DFT results

At the r²SCAN level, PbReF6 in R-3, no. 148 (remark: doubtful: it relaxed to a cell whose proportions differ from the given one's by over 8%) shows a V/N of 16.6 Å³ per atom.